First-principles data

Pb5S2Se2Te [C2/m], -2.25% uniaxial strain along [010]; GW (G₀W₀@HSE06); computed smallest direct gap 0.739 eV
cubic Na3Zn [No. 225]; PET-OMAD-S (machine-learned potential); lowest optical phonon at the zone centre (negative if imaginary) 72.55 cm⁻¹
orthorhombic In2GaBP4 [No. 39]; hybrid DFT (HSE06); computed band gap 1.26 eV
monoclinic Ge2H4O2SSe [No. 7]; HSE06+D3; computed band gap 3.27 eV
tetragonal Cu3AsTe4 [No. 121], strained +4.5% in shear between [110] and [001]; HSE12s; density of states within about 0.2 eV of the Fermi level 0.141 states/eV per atom
tetragonal MnPt9Au2 [No. 123]; revTPSS; volume 15.2 Å³ per atom
tetragonal PtSn2 [No. 140]; DFT-PBEsol; energy of formation -0.37 eV per atom
monoclinic Cd2Ti2SnO8 [No. 12]; LC-ωPBE; volume 12.4 Å³ per atom
trigonal NaCrS2 [No. 164]; DFT (LDA); net moment 0.75 μB per atom
rhombohedral AgCuCl6 [No. 148], at 3 GPa; CHGNet 0.3.0 (machine-learned potential); volume 19.9 Å³ per atom
tetragonal Rb2LaReN4 [No. 82], at 0.5 GPa; hybrid DFT (HSE06); computed band gap 2.92 eV
trigonal CuZnGaO3 [No. 156]; r²SCAN+D3(BJ); density of states within about 0.2 eV of the Fermi level 0.758 states/eV per atom